DFT results

Calculations on R3m-phase InGaZnO4 doped on the Zn site at Sr/(Sr + Zn) = 11.1 at.% (1.4×10²¹ Sr atoms/cm³) (Ga and Zn on separate crystal planes, periodically arranged neutral dopants, cell fixed to the undoped r2SCAN one, spin-orbit interaction omitted) with TASK on r²SCAN geometries (remark: not checked against measurements) yield a number of free carriers per dopant in the host's bands of 0.00.
With HSE06 on r²SCAN geometries, we obtain for an O atom (bonded to 1 In and 2 Ga; 3.40 Å from the defect) at interstitial H (charge +1; as a hydroxyl; nearest metals Ga at 2.4 Å, In at 2.8 Å, Ga at 2.8 Å, Ga at 3.0 Å and In at 3.1 Å) in amorphous In-Ga-Zn oxide (In:Ga:Zn = 1:4:1) (remark: such values missed their lab check; a learned potential made the glass) a quadrupole coupling C_Q of ¹⁷O of 5.57 MHz.
Calculations on Se_As–H_i in zinc-blende gallium monoarsenide (charge +1, spin 1/2, about C3v symmetry, nucleus: Ga with 4 As at 2.44 to 2.45 Å, 5.86 Å from the atom with the most spin, mean of 3 alike) with DFT-HSE06 (remark: this charge is never the stable one; the isotropic part lacks core polarization) yield an isotropic ⁶⁹Ga hyperfine coupling a of 26.4 MHz and an axial ⁶⁹Ga hyperfine coupling b (A∥ = a + 2b) of 2.06 MHz.
Calculations on the MoSi2(110) surface step MoOI3(a) → MoOI2(a) + I(a) (tetragonal phase, Mo/Si-terminated) with optB88-vdW//rev-vdW-DF2 (remark: the same calculation in rev-vdW-DF2 missed its lab check) yield an activation barrier from the adsorbed reactant of 0.25 eV.
With DFT-PBEsol, we obtain for Nb at the coincidence interface of Cu(111) with bcc Ta(110) (areal solute density 1/0.78 nm⁻², commensurate 14:10 surface cells, θ = 10.2°, ε(Ta) = 3.1%, -2.7%) (remark: the same calculation in r2SCAN missed its lab check; an idealized interface, with no sites tried inside the Ta; the conductor would break within itself first) a Rice-Wang change in the work of separation per solute atom (negative if embrittling) (solute on the Ta fracture surface) of 1.11 eV.
Calculations on C_O–F_O in ordered Hf0.5Zr0.5O2 [Pc] (polar orthorhombic phase, Hf and Zr in alternate (001) planes, charge -2, spin 1/2, on the O site with 1 Hf and 2 Zr at a mean 2.11 Å and the O site with 2 Hf and 2 Zr at a mean 2.19 Å, about C1 symmetry, nucleus: Zr with 7 O at 2.08 to 2.22 Å, 3.31 Å from the atom with the most spin) with r²SCAN on HSE06 geometries (remark: hardly checked against measurements for such a metal; the orbital term is left out, and may be large; the isotropic part lacks core polarization; in a test radical the isotropic part was over 25% off the all-electron value) yield an axial ⁹¹Zr hyperfine coupling b (A∥ = a + 2b) of -4.31 MHz.
Calculations on the reactant complex of the gas-phase oxidative addition RhH(CO)3 + H2S → RhH2(SH)(CO)3 (singlet) with ωB97X-D3(BJ) yield a S-H distance (bond that the reaction breaks) of 1.34 Å, a S-H Mayer bond order (bond that the reaction breaks) of 0.96, a Rh-S distance (bond that the reaction forms) of 2.50 Å, a Rh-S Mayer bond order (bond that the reaction forms) of 0.47, a Rh-H distance (bond that the reaction forms) of 3.10 Å and a Rh-H Mayer bond order (bond that the reaction forms) of 0.00.
Calculations on the Σ57 (445)[1-10] symmetric tilt grain boundary in bcc W with PBEsol + spin-orbit coupling + Landauer transport (remark: the same calculation in r2SCAN missed its lab check) yield a specific resistance of 1.43 fΩ m², a mean electron reflection probability of 53.1 % and a Landauer conductance per area of 0.3717 ×10¹⁵ S/m².